Simulation summary

When Mg2ZnTe3 (Cc) is calculated with hybrid DFT (HSE06), the computed band gap is 2.92 eV.
We ran DFT (r2SCAN) on NbMo₃ (No. 71) and found that its bulk modulus is 248 GPa.
We ran DFT (r2SCAN) on Lu₂WO₆ (No. 19) and found that its total magnetic moment per atom is 0.00 Bohr magnetons per atom.
We ran r2SCAN+rVV10 on RuTeSe (No. 198) and found that its shear elastic modulus is 93 GPa and its Young's modulus (Y) is 227 GPa.
We ran r2SCAN+rVV10 on Ta₂Pd₃Se₈ (No. 55) and found that its E_f is -0.70 eV per atom.
We ran r2SCAN+rVV10 on Fe₅Sn (No. 65) and found that its volume per atom is 13.1 A^3/atom.
We ran hybrid DFT (HSE06) on anti-K2NiF4-type Sr₄Sb₂O and found that its computed band gap is 1.54 eV.
We ran DFT (r2SCAN) on CaPd₂P₂ (No. 139) and found that its total magnetic moment per atom is 0.00 Bohr magnetons per atom.